Calculated properties

Task: estimate the r2SCAN-D4//ωB97X-D3(BJ) result for the gas-phase dissociation GeMe(NH2)3 → GeMe(NH2)2 + NH2 (remark: not checked against measurements).
Answer: bond dissociation energy at 0 K 3.46 eV

Task: estimate the rev-vdW-DF2 result for CN adsorbed on Cu(111) (slab cell with a surface area of 0.9 nm²) (remark: a forced packing, past saturation).
Answer: integral formation energy per adsorbate at 14.4 nm⁻² coverage, vs. CH4(g), NH3(g) and H2(g) 4.06 eV

Q: What does r2SCAN + 3- and 4-phonon and isotope scattering give for zinc blende GeSi (site disorder neglected) (remark: not checked against measurements; the real, disordered material conducts heat much less well)?
A: The average phonon scattering rate at 0.5 THz and 300 K is 0.83 ns⁻¹, the average phonon scattering rate at 1 THz and 300 K is 1.7 ns⁻¹, the average phonon scattering rate at 1.5 THz and 300 K is 2.9 ns⁻¹, the average phonon scattering rate at 2 THz and 300 K is 4.0 ns⁻¹, the average phonon scattering rate at 3 THz and 300 K is 23 ns⁻¹ and the average phonon scattering rate at 4 THz and 300 K is 33 ns⁻¹.

Task: estimate the PW6B95-D3(BJ)//ωB97X-D3(BJ) result for the gas-phase abstraction Al(N(CH3)2)3 + OH → Al(CH3NCH2)(N(CH3)2)2 + H2O.
Answer: enthalpy of reaction at 298 K -114.9 kJ mol⁻¹

Task: estimate the r2SCAN+rVV10 result for polar Pca2₁ ZrO2 with cation-site Nb and anion-site N fractions of 12.5% and 6.25% respectively (zero stress, single Zr28Nb4O60N4 SQS cell, homogeneous polarization switching with polar and spacer layers interchanged).
Answer: anion switching displacement relative to the cations (mean) 0.578 Å and Z* of an anion averaged over its travel -2.04 e

Q: What does ωB97X-D3(BJ) give for the pre-reaction complex of the gas-phase protolysis NbF5 + CH3CH(CH3)OH → Nb(CH3CH(CH3)O)F4 + HF (singlet state)?
A: The hydrogen–fluorine distance for the bond that the reaction forms is 2.36 Å and the hydrogen-fluorine bond order from Mayer analysis for the bond that the reaction forms is 0.00.

Task: estimate the ωB97M-V//ωB97X-D3(BJ) result for the gas-phase dissociation V(NEtMe)⁺ (rearranged) → V + NEtMe⁺ (rearranged) (remark: not checked against measurements; a ground state's spin is unsure).
Answer: fragmentation energy at 0 K 2.17 eV

Task: estimate the transition-state theory with Eckart tunneling on ωB97M-V//ωB97X-D3(BJ) result for the gas-phase oxidative addition W(CO)5 + CH4 → WH(CH3)(CO)5 (remark: this method missed its lab check on rates; may be far slower at low pressure).
Answer: log10 per-collision reaction probability (HPL, 100 °C) -12.4, log10 per-collision reaction probability (HPL, 200 °C) -10.4, log10 per-collision reaction probability (HPL, 300 °C) -9.1 and log10 per-collision reaction probability (HPL, 400 °C) -8.2

Task: estimate the r2SCAN + Landauer transport result for the asymmetric 48.2° grain boundary (5 -7 1)/(-1 -1 1) (Σ15) in L12 Al3Sc (remark: this method missed its lab check on pure metals' clean boundaries).
Answer: area-normalized resistance 1.98 fΩ m², ⟨R⟩ for electrons impinging from the (5 -7 1) grain 53.4 %, ⟨R⟩ for electrons impinging from the (-1 -1 1) grain 51.4 % and areal Landauer conductance 0.2644 ×10¹⁵ S/m²

Q: What does HSE06 give for Sb on the Li site (Sb_{Li}) in ferroelectric LiNbO3 (chemical potentials referenced to the elemental phases) (remark: not checked against measurements)?
A: The defect formation energy E^f for a mid-gap Fermi level is 1.01 eV, the stable charge state q at midgap E_F is 4 e, the E_form at the VBM (q = +4) is -9.45 eV and the E_form at the VBM (q = +2) is -2.60 eV.

Task: estimate the r2SCAN+rVV10 result for a free-standing wurtzite (P6_3mc) AlN(0001) slab with 4 cation layers (bare, faces named by its polarization as cut) (remark: not checked against measurements; the film left that phase as it relaxed, and what it became depends on the search).
Answer: excess normal force per unit width per face along the 3.10 Å cell edge (positive in tension) -12.32 N/m, excess in-plane normal force per unit width per face perpendicular to the 3.10 Å cell edge (positive in tension) -12.32 N/m and magnitude of the shear component of the excess stress per face along the 3.10 Å axis 0.00 N/m

Task: estimate the B2GP-PLYP-D3(BJ)//ωB97X-D3(BJ) result for Cl⁺ fragment ion production via e⁻ + NCl3 → NCl2 + Cl⁺ + 2e⁻ in the gas phase (remark: not checked against measurements).
Answer: E_th (thermochemical, 0 K) 14.26 eV

Task: estimate the binary-encounter-Bethe (BEB) theory on Hartree-Fock orbitals with an ωB97M-V threshold result for gaseous SiH2(iBu) (name: dihydrido(isobutyl)silicon) (remark: not checked against measurements).
Answer: total electron-impact ionization cross section at 50 eV 14.2 Å², total electron-impact ionization cross section at 70 eV 14.8 Å², total electron-impact ionization cross section at 100 eV 14.2 Å², total electron-impact ionization cross section at 200 eV 11.0 Å², total electron-impact ionization cross section at 500 eV 6.29 Å² and total electron-impact ionization cross section at 1000 eV 3.78 Å²

Task: estimate the r2SCAN ΔSCF on r2SCAN+rVV10 geometries result for a C atom (in C4H10N; bonded to N and 3 C) of reacted SiH2(NHtBu)2 (split into C4H12NSi (on Hf and O) and C4H10N (on Hf)) on bare, unpassivated (-111) surface of the monoclinic polymorph of HfO2 (at a coverage of 0.76/nm²) (remark: not checked against measurements; other products may be lower).
Answer: core-level C 1s binding-energy shift (relative to C bonded to N and 3 C in gaseous SiH2(NHtBu)2) -0.50 eV, initial-state part of the C 1s shift (relative to C bonded to N and 3 C in gaseous SiH2(NHtBu)2) 0.63 eV and final-state (screening) part of the C 1s shift (relative to C bonded to N and 3 C in gaseous SiH2(NHtBu)2) -1.13 eV

Q: What does r2SCAN ΔSCF on r2SCAN+rVV10 geometries give for an O atom (in O2; bonded to O, and to Rh of the surface) of reacted O3 (split into O (on Rh) and O2 (on Rh)) on clean Rh(111) (at a coverage of 1.01/nm²) (remark: not checked against measurements; other products may be lower)?
A: The core-level O 1s binding-energy shift (relative to O bonded to 2 O in gaseous O3, after adding the adsorbate-free surface's work function) is -11.66 eV, the initial-state part of the O 1s shift (relative to O bonded to 2 O in gaseous O3, after adding the adsorbate-free surface's work function) is -6.00 eV and the final-state (screening) part of the O 1s shift (relative to O bonded to 2 O in gaseous O3, after adding the adsorbate-free surface's work function) is -5.66 eV.

Q: What does ωB97M-V/SMD//B3LYP-D4 give for the aqueous cleavage of the Si-N bond of Si(SiH3)(NH2)2-NHSiH3 (a cluster model of silicon-rich nitride) by water (extra explicit H2O: 3, medium: pure water, mechanism: associative) (remark: this method missed its lab check; ωB97M-V's Si-N barriers are far below those from measured etch rates)?
A: The in vacuo electronic energy contribution to the free energy of activation at 25 °C is 22.4 kJ mol⁻¹, the continuum solvation term of the activation Gibbs energy ΔG‡ at 25 °C is -2.2 kJ mol⁻¹, the zero-point correction to the Gibbs free energy barrier at 25 °C is 6.9 kJ mol⁻¹, the finite-temperature enthalpy correction to the Gibbs free energy barrier (without ZPVE) at 25 °C is -2.1 kJ mol⁻¹ and the entropic barrier −TΔS‡ at 25 °C is 48.4 kJ mol⁻¹.

Task: estimate the PBE0-D3(BJ)//ωB97X-D3(BJ) result for the gas-phase dissociative ionization e⁻ + SeOF4 → SeOF3⁺ + F + 2 e⁻ (remark: not checked against measurements).
Answer: E_th (thermochemical, 0 K) 13.24 eV

Q: What does rev-vdW-DF2 with HSE06 band edges give for Li on the In site (Li_{In}) in ZnInGaO4 (space group R3m) (chemical potentials referenced to the elemental phases) (remark: not checked against measurements)?
A: The defect formation energy E^f for a mid-gap Fermi level is 2.96 eV and the stable charge state q at midgap E_F is -2 e.

Task: estimate the HSE06 ΔSCF on r2SCAN+rVV10 geometries result for a Hf atom (bonded to 4 F, and to 3 O of the surface) of intact adsorbed HfF4 on dehydrated a-SiO2 surface carrying free OH groups (1.4 per nm²) alongside strained, exposed Si atoms (at a coverage of 0.69/nm²) (remark: its lab check passed, but had no case like this; one small patch, and a learned potential made the glass; the surface is metastable, as it has a lower form; partly dissociated, with a bond stretched by over 18%; its calibration, in a metal, may not carry over; at best metastable, as a reacted form is lower; less sure for a transition metal in a compound).
Answer: Hf 4f7/2 binding energy (referenced to the vacuum level of the adsorbate-free surface, calibrated to one measured line) 23.87 eV

Q: What does r2SCAN give for the I3 (T2) stacking fault on (0001) in GaAs (space group P63mc) (repeated every 53 Å) (remark: not checked against measurements; a shift away from the gap comes only from the repetition)?
A: The calculated band gap reduction is 0.001 eV, the ΔE_v relative to the perfect crystal is -0.008 eV and the conduction band offset relative to the perfect crystal (positive upward) is -0.009 eV.

Task: estimate the ωB97X-D3(BJ) result for the gas-phase oxidative addition RhCp + HI → RhHCpI.
Answer: q_Hirshfeld(Rh) in the product 0.26 e

Task: estimate the rev-vdW-DF2//r2SCAN+rVV10 result for the reaction O-[C3H9Si]* + GaMe3 → O-GaMe2* + [C3H9Si]Me (GaMe3 = trimethylgallium) at a full inhibitor layer of (dimethylamino)trimethylsilane (bound by SiMe3(NMe2) + H* → SiC3H9* + C2H7N; 2.7 per nm²) on amorphous Al2O3 with 7.2×10¹⁴ OH/cm² (in-plane cell area 1.11 nm²) (remark: not checked against measurements; one patch of a glass that a learned potential made; the slab has a lower form).
Answer: saddle-point energy relative to the isolated reactants 1.42 eV, transition-state energy relative to the adsorbed state 1.96 eV, energy change of reaction from isolated reactants to adsorbed products -0.07 eV and ΔE, separated reactants → separated products 0.41 eV

Task: estimate the DD-PBE0 on HSE06 geometries result for the Sn–vacancy complex (Sn_{Zn}–V_{Zn}) in B4 ZnO (spin-1/2 center with charge +1 and roughly C1 symmetry).
Answer: total oxygen spin population 0.98 electrons, total tin spin population 0.00 electrons and total zinc spin population 0.02 electrons

Q: What does HSE06 on r2SCAN geometries give for an O atom (bonded to 1 Ga and 2 Zn at 1.83 to 1.97 Å) (the lower in coupling of 2 such) in Ga-Zn-O in the amorphous phase (Ga:Zn at. ratio 1:1) (pristine, quenched model 1) (remark: such values missed their lab check; a learned potential made the glass)?
A: The ¹⁷O quadrupolar coupling constant C_Q is 3.83 MHz.

Q: What does r2SCAN give for Ge (Fd-3m) with Bi on 0.781% of the Ge sites (3.4×10²⁰ cm⁻³) (periodic array of neutral dopants, at the undoped r2SCAN lattice) (remark: not checked against measurements; rough, as the carriers share unlike valleys)?
A: The calculated change in E_g due only to the lattice strain from the dopants is -0.028 eV.

Q: What does r2SCAN give for off-center Cl on the Si site in HfSi (space group Pnma)?
A: The relaxation volume in a 192-site supercell is 6.9 Å^3, the shortest defect–Hf distance is 2.34 Å, the off-centre displacement of the Cl defect atom from its site is 0.67 Å and the Bader charge of the Cl defect atom is -1.00 e.

Task: estimate the B3LYP-D4/C-PCM result for the fourth transition state in the aqueous cleavage of the Si-O bond of SiF3-OSi(NH2)3 (a cluster model of silicon oxynitride) by HF with H3O⁺ (3 further explicit waters, etchant at 1 mol/L, its parts already together, associative path; at this point: Si-O breaks and H transfer).
Answer: Si–O distance to the leaving group 2.097 Å and imaginary frequency magnitude 116 cm^-1

Task: estimate the r2SCAN ΔSCF result for an O atom (neighbours In at 2.10 Å (which has 5 O), In at 2.11 Å (6 O), In at 2.13 Å (5 O); 2.68 Å from the defect) at interstitial H (charge -1; as H on metal; nearest metals In at 1.8 Å, In at 2.0 Å, In at 2.5 Å, In at 3.3 Å and In at 3.7 Å) in amorphous In2O3 (remark: not checked against measurements; a learned potential made the glass; usually not the lowest form at this charge; without the cell's charged background, about 0.2 eV higher per unit of positive charge).
Answer: O 1s chemical shift in binding energy, referenced to the average of all O sites in the defect-free film -0.51 eV

Q: What does RPBE//rev-vdW-DF2 give for RuO2* on CO-precovered Ru(0001), 7.9 CO nm⁻² (slab cell with a surface area of 1.02 nm²) (remark: the same calculation in rev-vdW-DF2 missed its lab check on clean surfaces)?
A: The chemisorption or physisorption energy (negative if bound) is -2.38 eV and the ΔΔE_ads vs. clean surface (positive = weaker binding) is 1.15 eV.

Q: What does ωB97M-V//ωB97X-D3(BJ) give for the gas-phase dissociation CHBr2⁻ → CHBr⁻ + Br (remark: not checked against measurements)?
A: The fragmentation energy at 0 K is 3.17 eV.

Task: estimate the r2SCAN result for an In atom (bonded to 5 O; 3.76 Å from the defect) at an O vacancy holding two H (charge 0; as two H on metals; the missing O was bonded to 1 In, 1 Ga and 2 Zn; nearest metals In at 1.9 Å, Ga at 2.0 Å, Zn at 2.1 Å, Zn at 2.2 Å and Zn at 3.6 Å) in amorphous In-Ga-Zn oxide (In:Ga:Zn = 2:1:1) (remark: such values missed their lab check, which had only other elements; a learned potential made the glass).
Answer: ¹¹⁵In quadrupolar coupling constant C_Q 227 MHz and quadrupole asymmetry parameter η 0.76

Task: estimate the ωB97M-V//ωB97X-D3(BJ) result for the gas-phase dissociative ionization e⁻ + TaCl4(dmae) → TaCl4⁺ + dmae + 2 e⁻ (dmae: 2-dimethylaminoethoxo) (remark: not checked against measurements).
Answer: E_th (thermochemical, 0 K) 12.15 eV